DFT results

## CdHg3S2Te2 (space group R3m), neutral Cd vacancy, 32-atom cell
r2SCAN results
mean outward shift of the defect site's first shell of neighbours: -0.313 Å
largest shift of a host atom: 0.325 Å

## scandium indium nitride (Sc5InN6) (space group Pmmm, No. 47), neutral vacancy on the N sublattice (V_N) (site 1 of 4), 24-atom host supercell
r2SCAN results
mean outward shift of the defect site's first shell of neighbours: 0.057 Å
largest shift of a host atom: 0.127 Å

## V3Mo2Pd (space group P4/mmm), neutral Pd vacancy, 24-atom cell
r2SCAN results
mean outward shift of the defect site's first shell of neighbours: -0.037 Å
largest shift of a host atom: 0.068 Å

## Ti5In2 (space group C2/m), neutral Ti vacancy (site 2 of 3), 28-atom cell
r2SCAN results
mean outward shift of the defect site's first shell of neighbours: -0.005 Å
largest shift of a host atom: 0.133 Å

## Hf-Mn compound Hf4Mn (space group I4/m, No. 87), neutral vacancy on the Hf sublattice (V_Hf), 25-atom host supercell
r2SCAN results
mean outward shift of the defect site's first shell of neighbours: 0.008 Å
largest shift of a host atom: 0.194 Å

## Mg-Hf-Zr compound MgHfZr6 (space group P4/mmm, No. 123), neutral Zr on the Hf site (Zr_Hf), 32-atom host supercell
r2SCAN results
mean outward shift of the defect site's first shell of neighbours: 0.013 Å
largest shift of a host atom: 0.013 Å

## Ga4B2As5Sb (space group P3m1, No. 156), neutral vacancy on the As sublattice (V_As) (site 1 of 5), 36-atom host supercell
r2SCAN results
mean outward shift of the defect site's first shell of neighbours: 0.519 Å
largest shift of a host atom: 0.602 Å

## Ga8N7P (space group Cm, No. 8), neutral vacancy on the N sublattice (V_N) (site 2 of 5), 32-atom host supercell
r2SCAN results
mean outward shift of the defect site's first shell of neighbours: -0.028 Å
largest shift of a host atom: 0.255 Å

## In4Ga3P6As (space group Cm, No. 8), neutral Ga on the In site (Ga_In) (site 4 of 4), 42-atom host supercell
PBEsol results
mean outward shift of the defect site's first shell of neighbours: -0.142 Å
largest shift of a host atom: 0.169 Å

## Mg2AgGeTe4 (space group I-42m, No. 121), neutral vacancy on the Ge sublattice (V_Ge), 32-atom host supercell
r2SCAN results
mean outward shift of the defect site's first shell of neighbours: -0.265 Å
largest shift of a host atom: 1.276 Å

## Pd2Ni2AgIn5 (space group P3m1), neutral Ni vacancy (site 2 of 2), 30-atom cell
r2SCAN results
mean outward shift of the defect site's first shell of neighbours: 0.005 Å
largest shift of a host atom: 0.128 Å

## manganese nickel arsenide (MnNi14As) (space group P4/mmm, No. 123), neutral vacancy on the Ni sublattice (V_Ni) (site 5 of 5), 32-atom host supercell
r2SCAN results
mean outward shift of the defect site's first shell of neighbours: -0.027 Å
largest shift of a host atom: 0.096 Å

## manganese oxide (MnO2) (space group Pnnm, No. 58), neutral vacancy on the Mn sublattice (V_Mn), 24-atom host supercell
PBEsol results
mean outward shift of the defect site's first shell of neighbours: 0.126 Å
largest shift of a host atom: 0.178 Å

## MoRu4Al3 (space group P4/mmm), neutral Al vacancy (site 2 of 3), 32-atom cell
r2SCAN results
mean outward shift of the defect site's first shell of neighbours: -0.021 Å
largest shift of a host atom: 0.062 Å

## strontium magnesium palladium silicide (Sr2MgPd4Si3) (space group P-4m2, No. 115), neutral Si on the Pd site (Si_Pd) (site 1 of 3), 40-atom host supercell
r2SCAN results
mean outward shift of the defect site's first shell of neighbours: 0.002 Å
largest shift of a host atom: 0.074 Å

## La2Ir3PdAl4 (space group P-4m2), neutral Al-on-Pd antisite, 40-atom cell
r2SCAN results
mean outward shift of the defect site's first shell of neighbours: 0.081 Å
largest shift of a host atom: 0.099 Å

## ZrCoCu4 (space group F-43m), neutral Co vacancy, 24-atom cell
r2SCAN results
mean outward shift of the defect site's first shell of neighbours: 0.022 Å
largest shift of a host atom: 0.045 Å

## La2Zn2In (space group P4/mbm), neutral La-on-In antisite, 30-atom cell
r2SCAN results
mean outward shift of the defect site's first shell of neighbours: 0.137 Å
largest shift of a host atom: 0.140 Å

## zirconium tungsten molybdenum carbide (Zr2WMoC4) (space group P2/m, No. 10), neutral W on the Mo site (W_Mo), 32-atom host supercell
r2SCAN results
mean outward shift of the defect site's first shell of neighbours: -0.021 Å
largest shift of a host atom: 0.036 Å

## MgZn3O4 (space group P21/m), neutral O vacancy (next to 2 Mg and 4 Zn), 32-atom cell
r2SCAN results
mean outward shift of the defect site's first shell of neighbours: -0.052 Å
largest shift of a host atom: 0.357 Å

## CaAu (space group Cmcm), neutral Ca vacancy, 24-atom cell
r2SCAN results
mean outward shift of the defect site's first shell of neighbours: 0.079 Å
largest shift of a host atom: 0.173 Å

## InAlO3 (space group R3), neutral In vacancy (3-fold site), 40-atom cell
r2SCAN results
mean outward shift of the defect site's first shell of neighbours: -0.001 Å
largest shift of a host atom: 0.181 Å

## titanium tin platinum selenide (TiSn2PtSe8) (space group P3m1, No. 156), neutral vacancy on the Se sublattice (V_Se) (site 7 of 8), 36-atom host supercell
r2SCAN+rVV10 results
mean outward shift of the defect site's first shell of neighbours: 0.033 Å
largest shift of a host atom: 0.595 Å

## Hf2CoCu3Al2 (space group P3m1), neutral Co vacancy, 32-atom cell
r2SCAN results
mean outward shift of the defect site's first shell of neighbours: 0.018 Å
largest shift of a host atom: 0.100 Å